Simulation summary

[LDA (VWN)] LaPd3RhHg (R3m) (remark: doubtful: it includes the strain energy of another functional's geometry): energy of mixing from LaPd4Hg and LaRh4Hg in the F-43m structure = 25.21 meV/atom